Computed values

polar dissociation of an isolated GaF(OH)₂ molecule to Ga(OH)₂⁺ and F⁻ by electron impact by CCSD(T)//ωB97X-D3(BJ) (remark: not checked against measurements) => thermochemical threshold energy at 0 K 9.87 eV
polar dissociation of an isolated C₂H₅Br molecule to C₂H₅⁺ and Br⁻ by electron impact, parent molecule: bromoethane by ωB97M-V//ωB97X-D3(BJ) (remark: not checked against measurements) => thermochemical threshold energy at 0 K 7.67 eV
the gas-phase dissociative ionization e⁻ + C2F5Br → CF2Br⁺ + CF3 + 2 e⁻, parent molecule: bromopentafluoroethane by CCSD(T)//ωB97X-D3(BJ) => thermochemical threshold energy at 0 K 12.34 eV
the gas-phase dissociative electron attachment e⁻ + Ir(CO)(PF3) → Ir(CO) + PF3⁻ by ωB97M-V//ωB97X-D3(BJ) (remark: not checked against measurements) => thermochemical threshold energy at 0 K 2.20 eV
gas-phase dissociative electron attachment e⁻ + TaF5(NMe3) → TaF4(NMe3)⁻ (as loosely held pieces) + F by PBE0-D3(BJ)//ωB97X-D3(BJ) (remark: not checked against measurements) => thermochemical threshold energy at 0 K 5.30 eV
the gas-phase dissociative electron attachment e⁻ + RuCl2(CO)4 → RuCl2(CO)3⁻ + CO by r²SCAN-D4//ωB97X-D3(BJ) (remark: not checked against measurements) => thermochemical threshold energy at 0 K -1.71 eV
gas-phase dissociative ionization e⁻ + MoCpBr2 → MoCpBr⁺ + Br + 2 e⁻ by ωB97M-V//ωB97X-D3(BJ) (remark: not checked against measurements) => thermochemical threshold energy at 0 K 9.89 eV
H-loss channel forming SiH(NSi₂H₆)⁻ in DEA to gaseous SiH₂(NSi₂H₆) by r²SCAN-D4//ωB97X-D3(BJ) (remark: not checked against measurements) => thermochemical threshold energy at 0 K 1.50 eV
the gas-phase dissociative electron attachment e⁻ + WFCl → WCl + F⁻ by ωB97M-V//ωB97X-D3(BJ) (remark: not checked against measurements; includes a large, rough spin-orbit shift; a ground state's spin is unsure) => thermochemical threshold energy at 0 K 2.90 eV
Br⁻ production by DEA to gas-phase SBr₂ with SBr as the neutral fragment by ωB97M-V//ωB97X-D3(BJ) (remark: not checked against measurements) => thermochemical threshold energy at 0 K -1.21 eV
gas-phase ion-pair formation e⁻ + SiMeF3 → SiF3⁻ + CH3⁺ + e⁻ by ωB97M-V//ωB97X-D3(BJ) (remark: not checked against measurements) => thermochemical threshold energy at 0 K 11.63 eV
the gas-phase dissociative ionization e⁻ + MnBr(CO) → Mn(CO)⁺ + Br + 2 e⁻ by PBE0-D3(BJ)//ωB97X-D3(BJ) (remark: not checked against measurements) => thermochemical threshold energy at 0 K 10.52 eV